Calculated properties

LAK on r2SCAN geometries run on low-density amorphous InGaZnO4 (5.24 g/cm³), O atom (neighbours Ga at 1.83 Å (which has 4 O), Zn at 1.88 Å (3 O), Zn at 1.90 Å (3 O); 3.28 Å from the defect) at an O vacancy (charge 0; the missing O was bonded to 1 In and 2 Zn; nearest metals In at 1.7 Å, Zn at 1.7 Å, Zn at 2.9 Å, Ga at 3.1 Å and Ga at 3.3 Å) (remark: such values missed their lab check; a learned potential made the glass) finished: electric quadrupole coupling constant C_Q of the O-17 nucleus = 4.96 MHz, ηQ = 0.21